Crystal	Symmetry	Theory	E_f [eV/atom]
Pb3Hg3S2Se4	P-3m1	HSE06 hybrid DFT	-0.33